First-principles data

r²SCAN run on Y5AgGa4 [P4/mmm] finished: resistivity times mean free path along worst axis = 59.6 ×10⁻¹⁶ Ω m²
r²SCAN run on Nb2RhZn [Pmmm] finished: resistivity times mean free path along worst axis = 10.4 ×10⁻¹⁶ Ω m²
r²SCAN run on SrIr3Zn2 [P6/mmm] finished: resistivity times mean free path along worst axis = 14.5 ×10⁻¹⁶ Ω m², spin polarisation of current = 17 %
r²SCAN+rVV10 run on La6SbAs2S3 [C2/m] finished: resistivity times mean free path along worst axis = 27.0 ×10⁻¹⁶ Ω m²
r²SCAN run on Hf5Ru6Al [Immm] finished: resistivity times mean free path along worst axis = 27.0 ×10⁻¹⁶ Ω m²
r²SCAN run on SrCa8Ir2 [C2/m] finished: resistivity times mean free path along worst axis = 34.5 ×10⁻¹⁶ Ω m²
r²SCAN run on La3Ni2Sn3 [Cmcm] finished: resistivity times mean free path along worst axis = 49.7 ×10⁻¹⁶ Ω m²
r²SCAN run on SrLa2Pt2 [P4/mbm] finished: resistivity times mean free path along worst axis = 22.5 ×10⁻¹⁶ Ω m²
r²SCAN run on ScTi2Nb [P4/mmm] finished: resistivity times mean free path along worst axis = 14.6 ×10⁻¹⁶ Ω m²
r²SCAN run on Ag5Ga [C2/m] finished: resistivity times mean free path along worst axis = 11.1 ×10⁻¹⁶ Ω m²
r²SCAN run on Sc7Fe2Se2 [Imm2] finished: resistivity times mean free path along worst axis = 268 ×10⁻¹⁶ Ω m²
r²SCAN run on Y2FeRhAl4 [Amm2] finished: resistivity times mean free path along worst axis = 36.2 ×10⁻¹⁶ Ω m²
r²SCAN run on Hf2TiNbC4 [P2/m] finished: resistivity times mean free path along worst axis = 14.0 ×10⁻¹⁶ Ω m²
r²SCAN run on Ba2ScTiS6 [R-3m] finished: resistivity times mean free path along worst axis = 65.4 ×10⁻¹⁶ Ω m²
r²SCAN run on Au4GaSn2Sb [P2/m] finished: resistivity times mean free path along worst axis = 9.68 ×10⁻¹⁶ Ω m²
r²SCAN run on PtInTe [Pca21] finished: resistivity times mean free path along worst axis = 30.5 ×10⁻¹⁶ Ω m²